N dangling bond (backed by two Si) near the interface of SiO2 on Si3N4 (model 2), 0.9 Å into the amorphous Si3N4 from interface 2 by HSE06 (remark: one site in one model; one charge is only metastable; the glass itself may hold the carrier; the defect moves or rebonds away from this site; this method missed its lab check) => transition level above valence band of amorphous Si3N4 (+1/0) -0.36 eV